Calculated properties

Formula; Symmetry; Functional; Result
BiSb3Te3; No. 166; r²SCAN+rVV10; K0 34 GPa
YNb2O6; C2/m; DFT (r2SCAN); K0 135 GPa
Hf3V8Al intermetallic; No. 160; DFT (r2SCAN); "⟨V_Bader⟩(Hf) 16.3 Å3; ⟨V_Bader⟩(V) 15.9 Å3; ⟨V_Bader⟩(Al) 18.9 Å3"
RhOsO4; Cmmm; hybrid DFT (HSE06); maximum absolute local magnetic moment on Os (atomic-sphere integration) 0.38 μB